Calculated properties

Within rev-vdW-DF2, Hg6As3PCl4 (space group P1) is found to have a ΔE$_{mix}$ vs. P$\bar{1}$ Hg$_3$As$_2$Cl$_2$ and P$\bar{1}$ Hg$_3$P$_2$Cl$_2$ of 3.063 meV per atom.